Computed values

| compound | case | functional | remark | result |
|---|---|---|---|---|
| HBr on α-quartz SiO2(0001) with 9.7 geminal silanols per nm² | molecular adsorption, coverage 0.70 nm⁻² | RPA@PBEsol//r2SCAN+rVV10 | not checked against measurements | electronic adsorption energy ΔE_ads, exothermic negative -0.16 eV |
| adsorbed MoBr3 on Mo(110) with preadsorbed Br at 5.3 atoms/nm² | in-plane cell area 1.12 nm² | rev-vdW-DF2 | this method missed its lab check on clean surfaces | adsorbate binding energy (negative = attractive) -4.16 eV |
| CF2 adsorbed on bare MgO(100) | coverage 0.71 per nm², intact | rev-vdW-DF2//r2SCAN+rVV10 | not checked against measurements; at best metastable, as a reacted form is lower in r2SCAN+rVV10 | electronic adsorption energy ΔE_ads, exothermic negative -1.47 eV |
| NHNH adsorbed on Ru(10-11) | - | r2SCAN+rVV10//rev-vdW-DF2 | the same calculation in rev-vdW-DF2 missed its lab check | adsorbate binding energy (negative = attractive) -3.68 eV; formation energy referenced to gas-phase NH3 and H2 -0.10 eV |
| SiH2(NEt2)2 adsorbed on bare monoclinic ZrO2(-111) | coverage 0.75 per nm², intact | r2SCAN+rVV10 | not checked against measurements | electronic adsorption energy ΔE_ads, exothermic negative -2.03 eV |
| OH adsorbed on hydroxylated bixbyite In2O3(111), with 3.4 bridging OH per nm² | molecular adsorption, coverage 0.56 nm⁻² | RPBE-D3//r2SCAN+rVV10 | not checked against measurements; a bond of the surface opens | electronic adsorption energy ΔE_ads, exothermic negative -1.06 eV |
| O2 adsorbed on a free monolayer of WSe2 | coverage 0.66 per nm², intact | HSE06-D3//r2SCAN+rVV10 | not checked against measurements | electronic adsorption energy ΔE_ads, exothermic negative -0.12 eV |
| NH adsorbed on bare anatase TiO2(101) | coverage 0.86 per nm², intact | ωB97M-V//r2SCAN+rVV10 | not checked against measurements; a bond of the surface opens | electronic adsorption energy ΔE_ads, exothermic negative -1.80 eV |
| H2O adsorbed on AlN(10-10), with one F on each top Al and one H on each top N | coverage 1.08 per nm², intact | HSE06-D3//r2SCAN+rVV10 | not checked against measurements | electronic adsorption energy ΔE_ads, exothermic negative -0.63 eV |
| Al(N(CH3)2)2(EtCp) adsorbed on Al/Ni-terminated NiAl(110) | - | RPBE//rev-vdW-DF2 | the same calculation in rev-vdW-DF2 missed its lab check | adsorbate binding energy (negative = attractive) -0.32 eV; formation energy ΔE_f with respect to solid aluminum and gaseous CH4, NH3 and H2 12.16 eV |
| CH3CH(CH3)CH3 adsorbed on Si-terminated tetragonal WSi2(112) | - | RPBE//rev-vdW-DF2 | the same calculation in rev-vdW-DF2 missed its lab check | adsorbate binding energy (negative = attractive) 0.20 eV; formation energy referenced to gas-phase CH4 and H2 2.57 eV |
| AlH2Cl adsorbate on Ir(111) | - | optB88-vdW//rev-vdW-DF2 | the same calculation in rev-vdW-DF2 missed its lab check; a bond is so stretched that an adsorbate may be little more than its pieces | adsorbate binding energy (negative = attractive) -3.97 eV; formation energy relative to Al(s), HCl(g) and H2(g) -4.36 eV |